First-principles data

According to r²SCAN, interstitial Au in ZrSiO4 (space group I41/amd) has a nearest-neighbour Au–O distance, charge state +4 of 1.97 Å, a nearest-neighbour Au–O distance, charge state +3 of 1.96 Å, a nearest-neighbour Au–O distance, charge state +2 of 2.02 Å and a nearest-neighbour Au–O distance, charge state +1 of 2.03 Å.
At the r2SCAN on r2SCAN+rVV10 geometries level, a surface O atom (bonded to H and 2 Pt; 0.5 Å above the adsorbate-free surface's top heavy atom) beside the adsorbed product of the step RuCp2 → C10H9Ru* + H* (RuCp2 dissociates at a C-H bond of a ring) on (2×2) phase of fcc-site O on Pt(111) at 1/4 ML coverage (coverage 0.94 × 10¹⁴ cm⁻²) (remark: the program warned about the relaxation's electronic state; the product may have lower forms) shows a Q_Bader of O (ground state) of -1.01 e and a q_Bader(O) with the core hole (hole charge included) of -0.77 e.
At the RPBE//r2SCAN+rVV10 level, the etch step (*Ge)(*GeH)2Ge(OCH3) + HCl(g) → (*Ge)(*GeH)GeCl(OCH3) + *GeH2 (HCl breaking the Ge-Ge chain bond) on H-terminated Ge(110) (one H per surface Ge atom) (cell area 1.36 nm²) (remark: not checked against measurements) shows a reactant adsorption energy (negative if bound) of 0.03 eV and a product energy minus the sum of the isolated reactant energies of 1.31 eV.
According to HSE06 on r2SCAN geometries, an O atom (bonded to 1 Ga and 2 Zn; 3.55 Å from the defect) at an O vacancy (charge +2; the missing O was bonded to 1 Ga and 3 Zn; nearest metals Ga at 2.0 Å, Zn at 2.1 Å, Zn at 2.7 Å, Zn at 2.8 Å and Ga at 3.4 Å) in amorphous In-Ga-Zn-O (In:Ga:Zn = 1:3:6) (remark: such values missed their lab check; a learned potential made the glass) has an oxygen-17 quadrupolar coupling C_Q of 4.69 MHz.
At the r²SCAN level, copper at the aluminum position in zinc blende aluminum arsenide (minimum-energy configuration at every charge state) (remark: not checked against measurements) shows an isotropic elastic dipole in charge state -2 with the Fermi level at the VBM (positive for lattice expansion) of -1.1 eV.
At the harmonic transition-state theory on RPBE//rev-vdW-DF2 level, the dissociation of adsorbed Si₂H₆ into adsorbed SiH₃SiH₂ and H on F-covered, Si-terminated tetragonal MoSi₂(112) (16.9 F nm⁻²) (supercell area of 1.24 nm²) (remark: the surface itself rearranges; the layer rearranges into a higher form than its reference, and a lower one may exist; the layer has a lower arrangement that the search missed; may include a further rebuilding of the surface) shows a log10 k_b (s⁻¹ per site, unit coverages) at 300 °C of 7.8.
According to r²SCAN, an O atom (bonded to 2 In, 1 Ga and 1 Zn; 3.38 Å from the defect) at an O vacancy (charge +2; the missing O was bonded to 1 In, 1 Ga and 1 Zn; nearest metals Ga at 2.4 Å, In at 2.5 Å, Zn at 2.6 Å, Ga at 2.8 Å and Zn at 3.3 Å) in amorphous InGaZnO₄ with a low mass density of 5.24 g cm⁻³ (remark: such values missed their lab check; a learned potential made the glass) has an oxygen-17 quadrupolar coupling C_Q of -2.11 MHz and an EFG tensor asymmetry of 0.62.
At the r2SCAN+rVV10 level, regular network Al-O bond near the interface of a-SiO₂ with an a-Al₂O₃ overlayer (0.6 Å into the amorphous Al2O3 from interface 1, total charge 0, reaction: among the atoms of Al-O + HF, a step that breaks Al-O, Al-O, Al-F and O-H and forms Al-F, Al-F, O-H and O-H) (remark: one path at one site in one model; not checked against measurements) shows a reaction energy of 0.47 eV.
According to HSE06, iridium at the silicon position in 4H-silicon carbide (4H polytype, charge 0, spin 1/2, on the hexagonal site of Si, about Cs symmetry, nucleus: Si with 4 C at 1.88 to 1.89 Å, 3.11 Å from the atom with the most spin) (remark: the isotropic part lacks core polarization) has a smallest-magnitude principal value of the ²⁹Si hyperfine tensor of -26.8 MHz, a ²⁹Si hyperfine parameter A_2 (principal values ordered by magnitude) of -27.2 MHz and a largest-magnitude principal value of the ²⁹Si hyperfine tensor of -31.5 MHz.
At the r²SCAN level, rock salt-type Al₀.₆₇Sc₀.₃₃N:Mg,Si (8.33% Mg, 8.33% Si, relative to all cations) (stress-free, Al₂₄Sc₁₆Si₄Mg₄N₄₈ SQS supercell, one configuration) (remark: not checked against measurements) shows an a of 4.229 Å.
According to RPBE on rescaled r2SCAN geometries, a free-standing 0.41 nm diameter [001] nanowire of HfSi2 (space group Cmcm) (3 atoms per repeat, as HfSi2) (remark: not checked against measurements) has a formation energy per atom relative to the parent bulk crystal at 0 K of 2.005 eV/atom and a surface excess energy based on nominal area at 0 K of 2.01 J/m².
At the PBEsol ΔSCF on r2SCAN+rVV10 geometries level, an In atom (in C2H6InO; bonded to O and C, and to 2 O of the surface) of the adsorbed product of the step O-InMe2* + H2O2 → O-InMe(OMe)* + H2O (earlier: InMe3 binds at O-H and loses Me as CH4) on hydroxylated bixbyite In₂O₃(111) surface with 3.4 bridging OH groups per nm² (coverage 0.56 × 10¹⁴ cm⁻²) (remark: its lab check passed, but had no case like this; its calibration, in a metal, may not carry over; the product may have lower forms) shows an In 3d5/2 binding energy (referenced to the vacuum level of the adsorbate-free surface, calibrated to one measured line) of 449.18 eV.
According to ωB97M-V/C-PCM//B3LYP-D4, Si-N bond scission by aqueous H₃PO₄ in SiF₃-N(SiH₃)₂ (a model cluster for Si3N4) (with 2 extra explicit water molecules and 1 M etchant, via an associative route) (remark: this method missed its lab check; ωB97M-V's Si-N barriers are far below those from measured etch rates) has a maximum Gibbs energy rise from the reactants or any minimum to a later transition state at 25 °C of 37.1 kJ/mol and a log10(k_Eyring/s⁻¹) per bond at 25 °C with 1 mol/L etchant of 6.3.
At the r²SCAN level, scandium at the hafnium position neighboring magnesium at the hafnium position in monoclinic hafnia (space group P2₁/c, No. 14) (charge -1, atom: O with 1 O at 1.50 Å, 1 Mg at 2.05 Å and 1 Hf at 2.20 Å, 2.1 Å from the defect) shows a QTAIM atomic charge of O in the ground state of -0.74 e and a Bader charge difference Δq of O (defective minus pristine crystal) of 0.55 e.
According to HSE06, platinum at the aluminum position in α-aluminum oxide (space group R3̄c, No. 167) (charge +2, spin 1/2, about C1 symmetry, nucleus: O with 4 Al at 1.85 to 2.00 Å, 3.49 Å from the atom with the most spin) has a ¹⁷O HFC principal value A_ii (lowest in magnitude) of 2.14 MHz, a principal component of A(¹⁷O) with the second-largest magnitude of 2.19 MHz, a largest-magnitude principal value of the ¹⁷O hyperfine tensor of -14.2 MHz and a core-polarization contribution to the ¹⁷O isotropic hyperfine coupling constant of 4.35 MHz.
At the rev-vdW-DF2 level, an ordered monolayer of the alcohol C18H38O (R-OH → RO* + ½ H2, R = octadecyl) on bare TiN(100) surface (packing density 4.48 molecules/nm², 2 per supercell) (remark: this kind of calculation missed its lab check; such changes were mostly too negative) shows a work function change upon coating of 0.07 eV.
According to r²SCAN, titanium aluminide (TiAl) (space group P4/mmm, No. 123) (L1_0, shear on (001) along [110] with the remaining stress components relaxed to zero) (remark: run without spin, though a magnetic state lies lower at the highest stress; past the first instability in r2SCAN) has a minimum eigenvalue of the acoustic tensor at 21% shear strain of -0.4 GPa.
At the PBEsol on r2SCAN geometries level, one impact of a neutral 15 eV Ar atom on GaN(0001) at an Cl coverage of 3/4 relative to the outermost Ga atoms (incidence 0° from the normal, target 0.1 Å from the outermost atom, Cl, straight path 0.13 Å from Cl elevated 2.1 Å above the top and 0.40 Å from Ga at the top, T_slab = 0 K, at the projectile's maximum-force instant) (remark: not checked against measurements; one trajectory, not a mean) shows a potential energy U, with U = 0 for the slab at rest and the projectile infinitely far away of 7.80 eV.
According to r2SCAN+rVV10 + harmonic transition-state theory on rescaled rev-vdW-DF2 geometries and vibrations, inward diffusion of O at the Si/Ti-terminated C54-TiSi2(131) surface (axes a < b < c, the most weakly bound atom of an adsorbed layer of 5.4 O atoms/nm² (4 per cell), with the others left on the surface, from its most stable site on the surface to that up to 2.15 Å deep) (remark: not checked against measurements; a lower route may have been missed; the saddle leads to a state with another adatom moved) has a log₁₀ rate constant (s⁻¹) at 200 °C of -8.3, a log₁₀ rate constant (s⁻¹) at 300 °C of -4.6 and a log₁₀ rate constant (s⁻¹) at 400 °C of -2.0.
According to r2SCAN with a full core hole, an O atom (neighbours Ga at 1.78 Å (which has 4 O), Ga at 1.79 Å (4 O); 3.26 Å from the defect) at an O vacancy (charge 0; the missing O was bonded to 1 In and 2 Ga; nearest metals Ga at 1.4 Å, In at 2.0 Å, Ga at 2.7 Å, Ga at 2.9 Å and Ga at 3.3 Å) in amorphous In-Ga oxide (In:Ga = 1:5) (1 eV broadening, energy scale calibrated to ZnO's measured peak) (remark: not checked against measurements; a learned potential made the glass) has an O K-edge absorption intensity at the top of peak 1 of 2 (as a cross section) of 0.95 Mb and an O K-edge XANES peak height (absolute cross section, 2nd of 2 peaks) of 0.42 Mb.
According to HISS + transition-state theory with r2SCAN prefactors, H interstitial in an amorphous In-Ga mixed oxide (In:Ga = 1:2 by moles of metal) (independent structural model 8 with 180 atoms) (remark: a learned potential made the glass; the activation energy is too high, to judge by measurements) has a log10 of the frequency factor D_0 for diffusion in cm²/s, charge +1, 100–400 °C of -0.4.
According to PBEsol, structurally amorphous Ti₃₀Si₄₅C₂₅ (melted and then quenched) (remark: some light atoms bonded to each other; not fully relaxed; a learned potential made the glass) has a typical C–C NN distance of 2.29 Å, a characteristic distance from C to its nearest Ti neighbour of 2.11 Å, a characteristic distance from C to its nearest Si neighbour of 1.89 Å, a typical Ti–Ti NN distance of 2.92 Å, a characteristic distance from Ti to its nearest Si neighbour of 2.56 Å and a typical Si–Si NN distance of 2.42 Å.
At the RPBE//rev-vdW-DF2 level, the reaction Ru(EtCp)(dmpd)* → Ru(dmpd)* + (EtCp)* on Ru(10-15) precovered with 1.2 dmpd per nm² (1.69 nm² cell, dmpd: 2,4-dimethylpentadienyl) (remark: the barrier may be far too high, as the path may not begin at the reactant's lowest pose) shows an energy of the activated complex relative to the reactant in the gas phase of 2.77 eV.
At the HSE06 on r2SCAN geometries level, a Ga atom (bonded to 4 O; 3.70 Å from the defect) at an O vacancy holding two H (charge 0; as two H on metals; the missing O was bonded to 4 Zn; nearest metals Zn at 1.6 Å, Zn at 2.1 Å, Zn at 2.1 Å, Zn at 2.7 Å and Zn at 3.5 Å) in amorphous Ga-Zn-O with Ga:Zn = 1:5 (remark: such values missed their lab check; a learned potential made the glass; includes a lasting rearrangement of the glass) shows a quadrupole interaction constant C_Q of the ⁷¹Ga nucleus of 8.9 MHz.